Calculated properties

Formula & Space group & Case & Theory & Remark & Result \\
\hline
cubic hafnium(III) nitride (HfN) & #225 & V_Hf–C complex, C with 1 N in its coordination shell, host N pushed out of the lattice sites & r2SCAN+rVV10 on rescaled r2SCAN geometries & not checked against measurements & interstitial C–vacancy binding energy without zero-point correction (positive = attractive) 0.78 eV; C–vacancy binding energy (relative to interstitial C, positive for attraction, with r2SCAN ZPE correction) 0.75 eV \\
Mo3Al & Pm-3n & C trapped at a vacancy of Al, C next to 6 Mo & PBEsol on rescaled r2SCAN geometries & not checked against measurements & interstitial C–vacancy binding energy without zero-point correction (positive = attractive) 2.05 eV; C–vacancy binding energy (relative to interstitial C, positive for attraction, with r2SCAN ZPE correction) 2.10 eV \\
trigonal niobium subnitride (Nb$_2$N) & #162 & V_N–C complex, lowest in energy of the symmetry-distinct N sites, C–Nb coordination number 6 & PBEsol on rescaled r2SCAN geometries & not checked against measurements; the lowest interstitial has a host atom off its site, which may take a high barrier to reach; in the undisturbed crystal it would dissolve less, bind to vacancies more strongly and perhaps move faster & interstitial C–vacancy binding energy without zero-point correction (positive = attractive) 1.99 eV; C–vacancy binding energy (relative to interstitial C, positive for attraction, with r2SCAN ZPE correction) 1.99 eV \\
NbN & P-6m2 & C trapped at a vacancy of N, C next to 6 Nb and 2 N & r²SCAN & not checked against measurements & interstitial C–vacancy binding energy without zero-point correction (positive = attractive) 8.04 eV; interstitial C–vacancy binding energy including zero-point energy (positive = attractive) 8.07 eV \\
NiSi & Pnma & C trapped at a vacancy of Ni, C next to 4 Si and 1 Ni & PBEsol on rescaled r2SCAN geometries & not checked against measurements & interstitial C–vacancy binding energy without zero-point correction (positive = attractive) 1.71 eV; C–vacancy binding energy (relative to interstitial C, positive for attraction, with r2SCAN ZPE correction) 1.71 eV \\